First-principles data

[r2SCAN] 2H-MoS2 (space group P63/mmc), C on S's site next to a vacancy of S, 2H polytype, at the measured lattice, charge -2, C3v symmetry: mean distance from C to 3 Mo neighbours (for the defect's C) = 1.967 Å, net spin moment = 2 μB